First-principles data

According to EAM (force field), FeCo5 (Cm) (+5.4% shear strain between [001] and [010]) has an energy relative to the unstrained cell of 4.807 meV/atom and a shear stress of 2.551 GPa.